Computed values

r2SCAN run on a-InGaZnO4 (cooled at 270 K/ps) with interstitial F, site mean (remark: a learned potential made the glass; not checked against measurements; a lower hop is often missed; one hop doesn't show how mobile it is) finished: lowest energy barrier for one F jump between sites at charge state -1 = 0.95 eV